Simulation summary

compound & symmetry & case & theory & remark & mean electron mass [m_e] \\
\hline
AlGaCdSeS2Te & P1, No. 1 & - & HSE & - & 0.21 \\
HfSi2C3 & Imm2, No. 44 & - & LDA & - & 0.31 \\
TaNaCs2Se4 & I-42m, No. 121 & - & vdW-DF3-opt1 & - & 0.75 \\
SnHf2S2Se4 & P3m1, No. 156 & - & rVV10 & - & 0.49 \\
KLiCdSe2 & P3m1 & - & r²SCAN & - & 0.19 \\
TlSe-type InKS2 & - & - & HSE & - & 0.29 \\
ordered Mg0.25Hg0.25Cd0.5Te & Cm, No. 8 & - & LDA & - & 0.06 \\
FrAgCu2TeSe & Cm & 1 + 1 superlattice & r²SCAN & - & 0.44 \\
LiNa5Cl3Br3 & P1, No. 1 & - & r²SCAN+rVV10 & - & 0.44 \\
AlGa3GeSb2Te & Cm & - & GGA-PBEsol & doubtful: the gap is so narrow that the bands may be inverted & 0.12 \\
CsNaZn2P2 & P-3m1 & - & GGA-PBEsol & - & 0.41 \\
Ga3Zn3Sb2AsS3 & Cm, No. 8 & - & r²SCAN & - & 0.15 \\
AlAgSiTe3Se & P1, No. 1 & - & LDA & - & 0.46 \\
Al5As3Sb2 & R3m & - & LDA & - & 0.10 \\
magnesium metaborate (MgB2O4) & Cccm, No. 66 & - & HSE & - & 0.59 \\
MgCdZnS3 & Imm2 & - & rev-vdW-DF2 & - & 0.18 \\